We ran vdW-DF-cx on Zn₃STeSe in Cc (remark: doubtful: it includes the strain energy of another functional's geometry) and found that its mixing energy relative to Zn₃SSe₂ and Zn₃STe₂ in the Cc structure is 7.611 meV atom⁻¹.

We ran BEEF-vdW on Ag substituting for Sr in orthorhombic SrCuO₂ (1 in 8) and found that its density of states N(E) averaged over approximately E_F ± 0.4 eV is 0.174 states/eV per atom.

When Hf₂Pt₂S₃Se₅ in Cm is calculated with r2SCAN+D3(BJ) (remark: doubtful), the harmonic mean of the directional hole effective masses is 0.635 m_e.

We ran DFT-PBEsol on a neutral vacancy on the O sublattice (site 1 of 4) in ferric phosphate in P1̄ (36-atom cell) and found that its total magnetization of the cell is 0.000 μ_B and its maximum atom-resolved spin moment is 3.786 μ_B.

When Zr₃RuFe₂ in P4/mmm is calculated with DFT-PBEsol, the speed of sound (shear waves, polycrystal) is 2.816 km s⁻¹ and the elastic-constant Debye temperature T_D is 374.5 K.

We ran HISS on a (11-20) film of V2AlC (about 7 Å thick (on the ordered crystal's own axes)) and found that its calculated bandgap energy is 0.0 eV.

We ran DFT-PBEsol on a neutral vacancy on the H sublattice (site 1 of 2) in AgH₂SO₅ in P1̄ (36-atom cell) and found that its total magnetization of the cell is 0.997 μ_B and its maximum atom-resolved spin moment is 0.424 μ_B.

We ran DFT-r2SCAN on Pt₃ZnPbSb in Amm2 and found that its B_0 is 123 GPa.

We ran r2SCAN+SOC on a neutral vacancy on the Se sublattice (site 1 of 3) in La₈As₃Se₅ in R3̄m (32-atom cell, from the pure elements) (remark: doubtful: it includes the strain energy of another functional's geometry) and found that its formation enthalpy is 5.2 eV.

We ran DFT-PBEsol on Mn substituting for Sc (site 2 of 2) in Y₃ScO₆ in R3̄ (1 in 4) (remark: doubtful: two programs disagree under PBEsol) and found that its total magnetization of the cell is 1.998 μ_B and its maximum atom-resolved spin moment is 1.916 μ_B.

When Br substituting for S (next to 3 Mo) in NbMo₃S₄Se₄ in Pmm2 (1 in 16) is calculated with HSE06+D3(BJ) (remark: doubtful: it includes the strain energy of another functional's geometry), the substitutional energy is 0.5 eV.

As measured, Ag2GeS3 (Cmc21) has a formation enthalpy of -198 kJ/mol, or -0.342 eV/atom (298 K, EMF). When Ag2GeS3 in Cc is calculated with DFT-HSE06, the E_form is -0.3 eV atom⁻¹.

We ran mBEEF on the (110) surface of Al2SiTe in I-42d (6.3 Å film) and found that its electron affinity (EA) is 5.1 eV.

When a (010)-oriented film of KLi₂Sb (about 14 Å thick (on the ordered crystal's own axes), with In for the outermost Li) is calculated with DFT-r2SCAN, the electron affinity (EA) is 3.4 eV.

When Sr8N4O in F-43m is calculated with vdW-DF-cx, the B_0 is 47 GPa.

We ran DFT-HSE06 on Zn substituting for Al (site 3 of 5) in InGa₂Al₅P₈ in Pm (1 in 10) (remark: doubtful: it includes the strain energy of another functional's geometry) and found that its substitutional energy is 1.9 eV.

When Zr₄PtAg in P4/mmm is calculated with DFT-r2SCAN, the density of states N(E) averaged over approximately E_F ± 0.4 eV is 0.585 states/eV per atom.

In the lab, undoped SiO2 (quartz, P3121) shows a band gap of 9.0 eV (approximate). We ran DSH on vanadium substituting for Si (site 4 of 4) in silica in C2 (5% V) (remark: doubtful) and found that its calculated largest energy gap near the Fermi level is 8.570 eV.

We ran vdW-DF2 on a 2D slab of V₂S in P4/nmm (1 layer) and found that its density of states N(E) averaged over approximately E_F ± 0.2 eV is 0.819 states/eV per atom.

We ran DFT-r2SCAN on the (110) surface of VS in Pnma (6.9 Å film) and found that its calculated bandgap energy is 0.0 eV.

We ran DFT-PBEsol on Nb₂Ni₂GeSi(010) surface in Pmc2₁ (21.3 Å film) and found that its calculated bandgap energy is 0.0 eV.

We ran DFT-HSE06 on a neutral P vacancy (site 3 of 4) in Ga5AlP6 in Pmm2 (24-atom cell, from the pure elements) (remark: doubtful: it includes the strain energy of another functional's geometry) and found that its formation enthalpy is 3.9 eV.

We ran DFT (LDA) on the (001) surface of ZrCo4Ge6 in I-42m (8.5 Å film) and found that its density of states N(E) averaged over approximately E_F ± 0.2 eV is 0.537 states/eV per atom.

We ran PET-OMat-S (machine-learned potential) on Ag2Te2Se in C2/m and found that its E_form is 0.0 eV atom⁻¹.